Calculations on a neutral palladium vacancy (V_Pd) (site 2 of 4) in MgHf2Pd9 (P4/mmm, tetragonal) (24-atom cell) with HSE06 yield an electronic DOS in a window of about ±0.4 eV centered on the Fermi energy of 0.248 states/eV per atom.

Calculations on La4Au3Pb (Pmm2, orthorhombic) with vdW-DF3-opt1 yield an electronic DOS in a window of about ±0.4 eV centered on the Fermi energy of 1.016 states/eV per atom.

Calculations on Ca2Pd6Si (R-3m, rhombohedral) with HSE12 yield an electronic DOS in a window of about ±0.4 eV centered on the Fermi energy of 0.198 states/eV per atom.

With PBEsol, we obtain for a neutral scandium antisite on the strontium site (Sc_Sr) (site 2 of 2) in Sr3ScTa2O9 (P-3m1, trigonal) (30-atom cell) an electronic DOS in a window of about ±0.4 eV centered on the Fermi energy of 0.193 states/eV per atom.

With PBEsol, we obtain for Fe substituting for Co (site 1 of 2) in Ti3TaCo8 (P-4m2) (6.25% Fe) an electronic DOS in a window of about ±0.4 eV centered on the Fermi energy of 1.389 states/eV per atom, a spin polarization around the Fermi energy of -6.68 % and a largest local magnetic moment (spin contribution) of 1.131 Bohr magnetons.

With MS2, we obtain for aluminum-site gallium (Ga_Al) in ScZrNi4Al2 (P-6m2, hexagonal) (25% Ga) an electronic DOS in a window of about ±0.4 eV centered on the Fermi energy of 0.628 states/eV per atom.

Calculations on ordered In0.5Al0.5As (Amm2, orthorhombic) with MS-PBEl yield an electronic DOS in a window of about ±0.4 eV centered on the Fermi energy of 0.334 states/eV per atom.

Calculations on a neutral Ga-on-Ag antisite in Ag6InGa8 (R-3) (30-atom cell) with r2SCAN yield an electronic DOS in a window of about ±0.4 eV centered on the Fermi energy of 0.277 states/eV per atom.

With PBEsol, we obtain for Ti2WAl (P4/mmm, tetragonal) an electronic DOS in a window of about ±0.4 eV centered on the Fermi energy of 0.661 states/eV per atom.

Calculations on a neutral H interstitial in Zr5Ge4 (P63/mcm) (36-atom cell) with optPBE-vdW yield an electronic DOS in a window of about ±0.4 eV centered on the Fermi energy of 0.476 states/eV per atom.

With HSE06, we obtain for PuOsB4 (Cmmm, orthorhombic) (remark: not the ground state) an electronic DOS in a window of about ±0.4 eV centered on the Fermi energy of 0.114 states/eV per atom, a spin polarization around the Fermi energy of 17.45 % and a largest local magnetic moment (spin contribution) of 4.421 Bohr magnetons.

When VPt3 (phase not stated) is measured, the ordered moment is 1 μB (for V, 1.7 K, atomically ordered). Calculations on VPt3 (Pm-3m) with optB88-vdW yield an electronic DOS in a window of about ±0.4 eV centered on the Fermi energy of 1.069 states/eV per atom, a spin polarization around the Fermi energy of 63.86 % and a largest local magnetic moment (spin contribution) of 1.400 Bohr magnetons.

Calculations on nickel-site cobalt (Co_Ni) (next to 4 Fe and 8 Ni) in Fe4Pt4Ni5 (P-1, triclinic) (1 in 10) with r2SCAN yield an electronic DOS in a window of about ±0.4 eV centered on the Fermi energy of 0.618 states/eV per atom, a spin polarization around the Fermi energy of -56.17 %, a total spin magnetic moment of the cell of 36.08 Bohr magnetons and a largest local magnetic moment (spin contribution) of 3.212 Bohr magnetons.

Calculations on a neutral Zn-on-Ag antisite in Y5AgZn2 (Fmmm) (32-atom cell) with PBEsol yield an electronic DOS in a window of about ±0.4 eV centered on the Fermi energy of 1.144 states/eV per atom.

With PBEsol, we obtain for Si substituting for Ge (site 1 of 3) in La2Ni3AlGe4 (C222) (1 in 12) an electronic DOS in a window of about ±0.4 eV centered on the Fermi energy of 0.422 states/eV per atom.

With r2SCAN, we obtain for a neutral magnesium vacancy (V_Mg) in Mg3RuRh2Sn3 (P-62m, hexagonal) (27-atom cell) an electronic DOS in a window of about ±0.4 eV centered on the Fermi energy of 0.490 states/eV per atom.